DFT results

r²SCAN+rVV10 run on otherwise H-covered diamond(001)-2×1, reaction PH3(g) → PH2* + H* (dissociative adsorption) at the two atoms of one dimer (bare C and bare C), 1.01 nm² cell finished: d(P–C) at the TS (bond formed) = 3.90 Å, d(H–C) at the TS (bond formed) = 1.49 Å, d(P–H) at the TS (bond cleaved) = 1.61 Å, lower bound on the magnitude of the imaginary frequency at the transition state = 1051 cm^-1